Calculated properties

| Formula | Case | Theory | Remark | Result |
|---|---|---|---|---|
| monoclinic zirconium oxide | C-for-O substitution (C_O), three-coordinate oxygen site, charge state -2, defect density 1 × 10^20 cm^-3, without electron-phonon scattering | PBEsol (partly with r2SCAN force constants) + T-matrix and Boltzmann transport | the same calculation in r2SCAN missed its lab check on dopants that give free carriers; the defect's scattering is probably a little low; the host's anharmonic force constants fit less well than usual | mean phonon-defect scattering rate (1.5 THz) 2.8 ns⁻¹; mean phonon-defect scattering rate (2 THz) 11 ns⁻¹; mean phonon-defect scattering rate (3 THz) 83 ns⁻¹; mean phonon-defect scattering rate (4 THz) 85 ns⁻¹; mean phonon-defect scattering rate (6 THz) 66 ns⁻¹; mean phonon-defect scattering rate (8 THz) 83 ns⁻¹ |
| sapphire (aluminium oxide) | Fe interstitial (Fe_i), q = +3, S = 1/2, n_def = 1 × 10²⁰ cm⁻³, no scattering by free electrons or holes | HSE06 (partly with r2SCAN force constants) + T-matrix and Boltzmann transport | the same calculation in r2SCAN missed its lab check on dopants that give free carriers; the defect's scattering is probably a little low; leaves out scattering by the defect's spin or reorientation | mean phonon-defect scattering rate (2 THz) 3.0 ns⁻¹; mean phonon-defect scattering rate (3 THz) 16 ns⁻¹; mean phonon-defect scattering rate (4 THz) 55 ns⁻¹; mean phonon-defect scattering rate (6 THz) 320 ns⁻¹; mean phonon-defect scattering rate (8 THz) 230 ns⁻¹; mean phonon-defect scattering rate (12 THz) 250 ns⁻¹ |